| formula | space group | system | method | remark | result |
|---|---|---|---|---|---|
| VPd3 | #221 | lutetium incorporated on the vanadium sublattice (Lu_V), 1/8 substitution | HSEsol | - | density of states within about 0.4 eV of the Fermi energy 0.459 states/eV per atom; DOS spin polarization near EF 44.01 %; M_tot per cell 11.07 μ_B; maximum local spin moment 1.920 μ_B |
| Y4Zn3Ga | #166 | neutral zinc vacancy (VZn) (14-fold site), calculated in a cell of 32 atoms | HSE | - | density of states within about 0.4 eV of the Fermi energy 0.580 states/eV per atom |
| GeSi11 | C222 | Sn substituting for Ge, 1 in 4 | r²SCAN | - | substitution energy 0.56 eV |
| Pt3In8Ga(111) | #221 | slab thickness = 3.7 Å | r²SCAN | doubtful | density of states within about 0.2 eV of the Fermi energy 0.557 states/eV per atom |